First-principles data

At the HISS level, Ti5MoMn6 (No. 71) shows a density of states within about 0.4 eV of the Fermi level of 0.748 states/eV per atom.